DFT results

| Formula | Symmetry | Theory | Result |
|---|---|---|---|
| cerium zirconium fluoride CeZrF7 | P21, no. 4 | r2SCAN+U and HSE06 | single-crystal elastic constant C44 18.1 GPa; single-crystal elastic constant C55 18.3 GPa; single-crystal elastic constant C66 64.8 GPa; single-crystal elastic constant C15 5.1 GPa; single-crystal elastic constant C25 8.3 GPa; single-crystal elastic constant C35 -7.3 GPa |
| ordered Hg0.5Zn0.5Te | Pmn21, no. 31 | r2SCAN+rVV10 and r2SCAN | single-crystal elastic constant C44 25.4 GPa; single-crystal elastic constant C55 25.9 GPa; single-crystal elastic constant C66 10.8 GPa |